We ran DFT-r2SCAN on La₂WO₄(TeO₃)₂ [C2/c] and found that its electron effective mass me* at 21° from a is 2.5 mₑ, its me* along b is 4.7 mₑ and its electron effective mass at 21° from c* is 5.0 mₑ.